compound & symmetry & case & theory & remark & ΔE_sub [eV] \\
\hline
SnCuAg2S4 & I-4 & substitutional Al on the Sn site (Al_Sn), substituted fraction x = 1/4 & BEEF-vdW & - & -1.11 \\
Zn2MgO3 & Amm2 & substitutional Fe on the Zn site (Fe_Zn) (site 3 of 4), substituted fraction x = 1/8 & r²SCAN+rVV10 & - & 0.92 \\
MgAu5Bi & P4/mmm & Ag substituting for Au (12-fold site), 1 in 20 & DFT-PBEsol & - & 0.17 \\
wurtzite GaP & P63mc & Li substituting for Ga, 1 in 18 & DFT-PBEsol & doubtful: it includes the strain energy of another functional's geometry & 1.74 \\
1T-ZrTe2 & P-3m1 & Ba substituting for Zr, 1 in 9 & rev-vdW-DF2 & - & 1.39 \\
AlIn5P4As2 & Pm & substitutional Hg on the Al site (Hg_Al), substituted fraction x = 1/4 & r²SCAN+rVV10 & - & 2.29 \\
fcc metallic silver & - & substitutional W impurity (W_Ag), substituted fraction x = 1/27 & DFT (LDA) & doubtful: it includes the strain energy of another functional's geometry & 3.58 \\
InAlScYN4 & Cm & substitutional O on the N site (O_N) (next to 2 Al, 1 In, 1 Sc and 2 Y), substituted fraction x = 1/16 & MACE-MPA-0 (machine-learned potential) & - & -3.24 \\